Crystal; Symmetry; Method; Remark; Result
YCu3V4O12; C2/m; r²SCAN+U; -; "Vzz at the Y nucleus 1.08 ×10²¹ V/m²; Y-site field-gradient asymmetry parameter 0.35"
monoclinic Sr4PtAg; C2/c, no. 15; DFT-r2SCAN; -; "Sr-4d N(EF) per eV per Sr atom 0.59; Pt-5d N(EF) per eV per Pt atom 0.061; Ag-4d N(EF) per eV per Ag atom 0.021"
Zr6Ni2N; C2/m; DFT-r2SCAN; metallic, and in good metals electrons carry most of the heat; "Pugh's ratio B/G 2.36; P-wave velocity VP 5.36 km/s; transverse sound velocity 2.79 km/s; average sound velocity 3.12 km/s; characteristic Debye temperature Θ 354 K; lower limit of lattice thermal conductivity 0.89 W/(m K)"
KBiCdBr6; P-31c; r²SCAN+rVV10; -; atomic volume 35 Å³/atom